- P4/nmm BaHCl(001) on Pnnm In4Te3(010): r²SCAN+rVV10 with HSE06 band edges band offset VBM(BaHCl) − VBM(In4Te3) -1.79 eV, band offset CBM(BaHCl) − CBM(In4Te3) 2.18 eV
- Pm-3m RuAl(100) on P42/mnm SnO2(110): r²SCAN+rVV10 (remark: this method failed a lab check: work of separation) work of separation 2.37 J/m2
- Be on BAs(110): r²SCAN with HSE06 band edges (remark: this method failed a lab check: a barrier's change between two contacts on one III–V crystal; this method failed a lab check: a barrier's change between two nitrides or other such compounds on Si or Ge) barrier height Φ_Bn 1.24 eV, barrier height Φ_Bp 0.524 eV
- Pnma Cr3C2(001) on F-43m CuI(110): r²SCAN+rVV10 closest atomic contact across the interface 2.03 angstrom, interface dipole Δ 0.918 eV
- Ti2GaN(0001)/4H SiC(0001)B interface, coincidence cell 3: r²SCAN+rVV10 (remark: this method failed a lab check: work of separation) work of separation 6.28 J/m2
- SrAl4O7(100)/CaAl4O7(100) heterojunction: r²SCAN+rVV10 with HSE06 band edges band offset VBM(SrAl4O7) − VBM(CaAl4O7) 0.240 eV, band offset CBM(SrAl4O7) − CBM(CaAl4O7) -0.0478 eV
- bilayer with ZrSe3 on top of SnS2: r²SCAN+rVV10 with HSE06 band edges (remark: this method failed a lab check: barrier for holes) band offset VBM(SnS2) − VBM(ZrSe3) -1.55 eV
- BeTe(110) with a NiGe overlayer: DFT (r2SCAN) specific interface energy γ_i 1.39 J/m2
- ScPt3(100)/monoclinic HfO2(111): r²SCAN+rVV10 with HSE06 band edges (remark: this method failed a lab check: a barrier's change between two metals on one substrate) barrier height Φ_Bn 1.97 eV, barrier height Φ_Bp 3.69 eV
- Cu(111)/SnO2(101) interface, coincidence cell 2: r²SCAN+rVV10 closest atomic contact across the interface 1.94 angstrom, interface dipole Δ -0.905 eV
- NaI(100)/KCl(100) interface: r²SCAN+rVV10 work of separation 0.364 J/m2, closest atomic contact across the interface 2.98 angstrom, interface dipole Δ 1.36 eV
- Zr(10-11)/Nb5Ge3(110) interface, coincidence cell 2: r²SCAN+rVV10 work of separation 3.77 J/m2, closest atomic contact across the interface 2.66 angstrom, contact potential difference V_CPD -0.643 eV
- AlGaN2(100) [wurtzite (11-20)]/monoclinic HfZrO4(10-2) [ferroelectric hafnia (210)] interface: r²SCAN+rVV10 work of separation 2.03 J/m2, closest atomic contact across the interface 1.81 angstrom, interface dipole Δ 0.356 eV
- interface of ZnCdSe (31.25% Zn) with Cd0.25Mg0.75S0.3125Se0.6875 grown on InP(001): HSE06+SOC band offset CBM(Cd0.25Mg0.75S0.3125Se0.6875) − CBM(Zn0.3125Cd0.6875Se) 0.730 eV, band offset VBM(Zn0.3125Cd0.6875Se) − VBM(Cd0.25Mg0.75S0.3125Se0.6875) 0.749 eV, theoretical energy gap of Zn0.3125Cd0.6875Se 1.56 eV, theoretical energy gap of Cd0.25Mg0.75S0.3125Se0.6875 3.04 eV
- SiC(110) [F-43m]/BP(110) interface: r²SCAN+rVV10 work of separation 4.86 J/m2, closest atomic contact across the interface 1.68 angstrom, interface dipole Δ -0.722 eV
- bilayer with ZrS2 on top of CdPSe3: r²SCAN+rVV10 with HSE06 band edges band offset CBM(ZrS2) − CBM(CdPSe3) -1.11 eV
- Ag(110)/Nb(110) interface: r²SCAN+rVV10 work of separation 2.87 J/m2, closest atomic contact across the interface 2.73 angstrom, contact potential difference V_CPD -0.494 eV
- β-Al0.25In0.25Ga1.5O3/β-AlIn0.5Ga0.5O3 on β-Al0.25In0.25Ga1.5O3(001): a dielectric-dependent hybrid+SOC (remark: this method failed a lab check: barrier for holes) band offset VBM(β-Al0.25In0.25Ga1.5O3) − VBM(β-AlIn0.5Ga0.5O3) 0.0422 eV
- C2221 BaNb2O6(001) on P2/c ScNbO4(11-1): r²SCAN+rVV10 work of separation 1.53 J/m2, closest atomic contact across the interface 1.95 angstrom
- CdSe(0001) with an AuGa2 overlayer: r²SCAN with HSE06 band edges (remark: this method failed a lab check: a barrier's change between two contacts on one III–V crystal; this method failed a lab check: a barrier's change between two nitrides or other such compounds on Si or Ge) barrier height Φ_Bn -0.161 eV, barrier height Φ_Bp 1.58 eV
- BaF2(111)/MgCl2(0001) interface: r²SCAN+rVV10 work of separation 0.183 J/m2, closest atomic contact across the interface 3.06 angstrom, interface dipole Δ 0.243 eV
- TiSe2(0001)/Bi2Ru2O7(111) interface, coincidence cell 2: r²SCAN+rVV10 work of separation 0.597 J/m2, closest atomic contact across the interface 2.83 angstrom, contact potential difference V_CPD 1.74 eV
- NbBO4(100)/AlNbO4(001) interface: r²SCAN+rVV10 work of separation 1.14 J/m2, closest atomic contact across the interface 1.85 angstrom, interface dipole Δ 0.867 eV
- Rh(001) on ThO2(110): r²SCAN+rVV10 with HSE06 band edges barrier height Φ_Bn 3.11 eV